DFT results

crystal	functional	remark	result
Fm-3m Au (111)/Fm-3m CaO (100)	r²SCAN+rVV10	this method failed a lab check: work of separation	work of separation 0.79 J/m²
largely disordered BaNi/amorphous Al₂O₃, with 7 O/nm² at the interface	DFT-r2SCAN	a learned potential made the glass	work function of the parted electrode 2.470 eV
P6₃/mmc MoTe₂ (0001)/P-4m2 HgCdTe₂ (112) [zincblende (110)]	r²SCAN+rVV10 with HSE06 band edges	-	valence offset (film less substrate) 0.02 eV; conduction offset (film less substrate) 0.79 eV
Fd-3m ScNi₂ (100)/Pnma Mg₂SiO₄ (010)	r²SCAN+rVV10	-	shortest distance across 1.96 Å; interface dipole 0.31 eV
P63/mmc PdTe(0001) on Fm-3m Mg2Sn(111)	r²SCAN+rVV10	this method failed a lab check: work of separation	work of separation 1.87 J/m²
Pm-3m RuAl (111)/Pnnm FeP₂ (010)	r²SCAN+rVV10 with HSE06 band edges	this method failed a lab check: a barrier's change between two metals on one substrate	electron barrier 0.41 eV; hole barrier 1.21 eV
P41212 Ti5Si4(100) on C2/m CuNbO3(110)	r²SCAN+rVV10	this method failed a lab check: work of separation	work of separation 2.80 J/m²
Ti₃Fe/amorphous HfSiO₄	DFT-r2SCAN	a learned potential made the glass; this method failed a lab check: effective work function on HfO₂	effective work function 3.817 eV
P4/nmm LaOF(100) on Im-3m Ta(110)	r²SCAN+rVV10	this method missed its lab check	electronic permittivity of the film along the normal 3.55
SiGe (Ge content 53.125%)/SiGe (Ge content 71.875%) interface, coherently strained to (001)-oriented Ge	HSE06 + spin-orbit coupling	-	electron barrier from the first layer into the second 0.194 eV; hole barrier from the first layer into the second -0.101 eV; calculated first layer's gap 0.681 eV; calculated second layer's gap 0.774 eV
P6₃/mmc RhTe (10-10)/Fm-3m Ir (110)	r²SCAN+rVV10	-	work of separation 2.81 J/m²; shortest distance across 2.79 Å; contact potential -0.30 eV
Pmn2₁ TaIrTe₄ (001)/Pnma TiSi (001)	r²SCAN+rVV10	-	work of separation 0.89 J/m²; shortest distance across 2.62 Å; contact potential 0.59 eV
Mg-terminated cubic perovskite-structured KMgF₃ (001) with a Pd (111) overlayer	r²SCAN+rVV10	this method failed a lab check: a work of adhesion's change between two substrates	work of separation 0.62 J/m²; work of adhesion (at most twice the metal's surface energy) 0.62 J/m²; contact angle 132 degrees
I-42d SiO₂ (100)/Im-3m Fe (110)	r²SCAN+rVV10	this method missed its lab check	static permittivity of the film along the normal 3.77
1L-MoTe₂/RuAl (110)	r²SCAN+rVV10	-	unrelaxed work of separation 1.654 J/m²; spacing 2.584 Å; work function of the contact 4.852 eV; change of vacuum level on adding the sheet -0.563 eV
Al/amorphous HfSiO₄	DFT-r2SCAN	a learned potential made the glass	work function of the parted electrode 4.145 eV; unrelaxed work of separation 1.370 J/m²